r²SCAN run on SrZn2Ge2 (C2/m) finished: ε′(633 nm) = 6.8, absorptive part ε2 of the complex permittivity for 633 nm light = 28
r²SCAN run on Mg4Rh2PdAu (R-3m) finished: ε′(633 nm) = -8.0, absorptive part ε2 of the complex permittivity for 633 nm light = 16
r²SCAN run on Sc2Ir5ZnB2 (P4/mbm) finished: ε′(633 nm) = 12, absorptive part ε2 of the complex permittivity for 633 nm light = 22
r2SCAN+rVV10 run on WMo3Te2Se4S2 (P3m1) finished: ε′(633 nm) = 21, absorptive part ε2 of the complex permittivity for 633 nm light = 8.3
r²SCAN run on YPt2Sn (P6_3/mmc) finished: ε′(633 nm) = -3.2, absorptive part ε2 of the complex permittivity for 633 nm light = 11
r²SCAN run on Mg2PdAl3 (P63/mmc) finished: ε′(633 nm) = -13, absorptive part ε2 of the complex permittivity for 633 nm light = 33
r²SCAN run on Hf2Pd2Ag2InAl (P-4m2) finished: ε′(633 nm) = -2.6, absorptive part ε2 of the complex permittivity for 633 nm light = 14
r²SCAN run on YRh5As2 (Immm) finished: ε′(633 nm) = -2.4, absorptive part ε2 of the complex permittivity for 633 nm light = 23